First-principles data

At the r²SCAN level, Hf2SiGeO8 (#82) shows an electron effective mass of 1.31 m0. According to PBE, CoNiSi4 (#123) (superlattice with a 1 + 1 repeat) has a near-Fermi-level density of states (DOS, window half-width ≈ 0.4 eV) of 0.186 states/eV per atom.